Simulation summary

An Al-for-Ti substitution in anatase titanium(IV) oxide (net spin 1 μB at charge 0 and 0 μB at charge -1) was studied in hybrid DFT (HSE06) (remark: the same atoms are lower as another defect), where its total mass-weighted distortion ΔQ (0/-1) equals 2.25 amu^½ Å and its peak atomic displacement for the 0/-1 charge-state pair equals 0.21 Å.

Be on C's site next to a vacancy of C in C in Fd-3m (net spin 2 μB at charge -2 and 1 μB at charge -3) was studied in DFT (r2SCAN) (remark: an unsure charge correction), where its total mass-weighted distortion ΔQ (-2/-3) equals 0.60 amu^½ Å and its peak atomic displacement for the -2/-3 charge-state pair equals 0.17 Å.

Within hybrid DFT (HSE06), V_O near the SiO2/Si(111) interface (2.4 Å into the amorphous SiO2 from interface 1, at a site bonded to 2 Si) (remark: one site in one model; a metastable level; the carrier is trapped on other atoms nearby; its rebonding leaves an atom further out short of a bond; this method missed its lab check) is found to have a mass-weighted distortion ΔQ (+2/+1) of 2.2 amu^½ Å.

Within HISS, a pair made of a S-for-C substitution and interstitial C in 4H-carborundum (on the hexagonal site of C, net spin 0 μB at charge 0 and 1 μB at charge -1) (remark: it has rearranged away from the named sites) is found to have a total mass-weighted distortion ΔQ (0/-1) of 1.13 amu^½ Å and a peak atomic displacement for the 0/-1 charge-state pair of 0.14 Å.

Within DD-r2SCAN, an Al-for-B substitution in hexagonal boron nitride (net spin 0 μB at charge 0 and 1 μB at charge -1) (remark: one charge is never the lowest (negative U)) is found to have a total mass-weighted distortion ΔQ (0/-1) of 5.46 amu^½ Å and a peak atomic displacement for the 0/-1 charge-state pair of 0.61 Å.

an O vacancy near the interface of HfO2/SiO2 on Si(001) (4.6 Å into the amorphous HfO2 from interface 3, the second interface of SiO2 with HfO2, at a site bonded to 3 Hf) was studied in hybrid DFT (HSE06) (remark: one site in one model; one charge is only metastable; includes a wider rearrangement of the stack; not converged with the cell's size; a lower structure may be missing; this method missed its lab check; includes rebonding), where its mass-weighted distortion ΔQ (+2/+1) equals 38.5 amu^½ Å.

Within hybrid DFT (HSE06), a Cr-for-Ga substitution in CuAu-I ordered In0.5Ga0.5As (net spin 3 μB at charge 0 and 4 μB at charge -1) is found to have a total mass-weighted distortion ΔQ (0/-1) of 2.97 amu^½ Å and a peak atomic displacement for the 0/-1 charge-state pair of 0.13 Å.

Within DD-r2SCAN, interstitial O in beta-Ga2O3 in C2/m (net spin 0 μB at charge 0 and 1 μB at charge -1, in a metastable form at charge 0) (remark: one charge is never the lowest (negative U)) is found to have a total mass-weighted distortion ΔQ (0/-1) of 6.02 amu^½ Å and a peak atomic displacement for the 0/-1 charge-state pair of 0.90 Å.

Within DD-r2SCAN, Fe on Ga's site next to a vacancy of Ga in wurtzite GaN in P63mc (net spin 6 μB at charge -2 and 5 μB at charge -3, in a metastable form at charge -3) (remark: the spin is unsure) is found to have a total mass-weighted distortion ΔQ (-2/-3) of 1.66 amu^½ Å and a peak atomic displacement for the -2/-3 charge-state pair of 0.11 Å.

Within HISS, the Mg vacancy in cubic magnesium monoxide in Fm-3m (net spin 3 μB at charge +1 and 2 μB at charge 0) is found to have a total mass-weighted distortion ΔQ (+1/0) of 1.61 amu^½ Å and a peak atomic displacement for the +1/0 charge-state pair of 0.15 Å.

Within HISS, a pair made of a C-for-N substitution and a H interstitial in β-trisilicon tetranitride (on the N site with 3 Si neighbours at a mean 1.73 Å, net spin 0 μB at charge +2 and 1 μB at charge +1, in a metastable form at charge +1) (remark: one charge is never the lowest (negative U); the pair isn't bound at some charges) is found to have a total mass-weighted distortion ΔQ (+2/+1) of 3.39 amu^½ Å and a peak atomic displacement for the +2/+1 charge-state pair of 0.61 Å.

an As vacancy near the interface of Al2O3 on Ga-terminated GaAs(001) (4.7 Å into the GaAs from interface 1, the upper cation-terminated (001) face of GaAs against Al2O3, at a site bonded to 4 Ga) was studied in hybrid DFT (HSE06) (remark: one site in one model; this method missed its lab check; includes rebonding), where its mass-weighted distortion ΔQ (+1/-1) equals 17.3 amu^½ Å.